Calculated properties

At the WC level, BInNP (R3m, rhombohedral) shows an E<sub>f</sub> of -0.21 eV atom⁻¹.

At the DFT (LDA) level, Ba2MgZnAl (Cm) (remark: doubtful: it includes the strain energy of another functional's geometry) shows a ΔE<sub>mix</sub> vs. Immm Ba<sub>2</sub>Zn<sub>2</sub>Al and Immm Ba<sub>2</sub>Mg<sub>2</sub>Al of 10.35 meV/atom.